Simulation summary

Q: What does transition-state theory on optB88-vdW//r2SCAN+rVV10 give for diethylzinc adsorbed on a full inhibitor layer of butanethiol (bound by BuSH + OH* → C4H9S* + H2O; 3.3 per nm²) on a-HfO2 slab with 6.7 surface OH per nm² (slab cell with a surface area of 1.19 nm²) (remark: not checked against measurements; one patch of a glass that a learned potential made; with estimated vibrations)?
A: The Arrhenius activation energy of molecular desorption at 250 °C is 0.69 eV, the log10 k_des (k_des in s⁻¹) for desorption of the intact molecule at 150 °C is 10.2, the log10 k_des (k_des in s⁻¹) for desorption of the intact molecule at 250 °C is 11.8 and the log10 k_des (k_des in s⁻¹) for desorption of the intact molecule at 350 °C is 12.8.